With PBEsol, we obtain for zirconium orthogermanate [#31] (fixed TiGeO4 cell) a conduction-band effective mass of 0.62 m0.
Calculations on 2H-elemental silicon (under uniaxial strain of -0.5% in the [1-100] direction) with PBEsol yield a strain energy Es of 0.270 meV/atom and a stress along the uniaxial loading direction (positive for tension) of -0.835 GPa.
With PBEsol, we obtain for Cd5ZnS6 [R3] (-3% biaxial strain in the (0001) plane) a conduction-band effective mass of 0.13 m0.
With optB88-vdW, we obtain for ReSSe [#156] (remark: doubtful: it includes the strain energy of another functional's geometry) an enthalpy of formation of -0.24 eV atom⁻¹.
With PET-MAD-S 1.6 (machine-learned potential), we obtain for YInGa2N4 [#47] (pressurized to 10 GPa) a volume of 11.2 Å3/atom.
With PBE, we obtain for YScO3 [R-3c] a calculated band gap of 3.81 eV. In experiments on YScO3 (amorphous), the band gap is 6.0 eV (film).
Calculations on Mo2Se3Te [#156] (+0.8% equibiaxial strain in (0001)) with rev-vdW-DF2 yield a volume of 21.9 Å3/atom.
With PBE, we obtain for B2 cobalt monoaluminide [#221] a density of electronic states g(E) within roughly 0.2 eV on either side of the Fermi level of 0.421 states/eV per atom and a ⟨vF⟩ of 3.203 10⁵ m/s.
With PBE+D3(BJ), we obtain for CdCl2 [P-3m1] a relative energy vs. the R-3m polymorph of 0.12 meV/atom.
Calculations on Sc2MnGeTe5 [P3m1] with LDA yield a largest local spin magnetic moment μ_spin of 3.982 μB.
Calculations on CdAg [Pm-3m] (on the lattice of MgAg) with PBE yield a bulk modulus K of 99 GPa.
Calculations on 1T-hafnium(IV) selenide [#164] with PBE+D3(BJ) yield an enthalpy of formation of -1.34 eV atom⁻¹.